{"formula": "beta-Si3N4", "case": "interstitial Pt atom (Pt_i), neutral", "xc": "HSE", "on-site force constant of Pt (softest direction) [eV/Å²]": 4.7, "on-site force constant of Pt (intermediate direction) [eV/Å²]": 6.2, "on-site force constant of Pt (stiffest direction) [eV/Å²]": 6.2}
{"formula": "wurtzite ZnO", "case": "Pt incorporated on the Zn sublattice (Pt_Zn), neutral, 2 unpaired electrons, Pt relaxed off the site", "xc": "r²SCAN", "remark": "rough, as an atom is too loosely held to be harmonic", "on-site force constant of Pt (softest direction) [eV/Å²]": 8.5, "on-site force constant of Pt (intermediate direction) [eV/Å²]": 9.0, "on-site force constant of Pt (stiffest direction) [eV/Å²]": 16.3}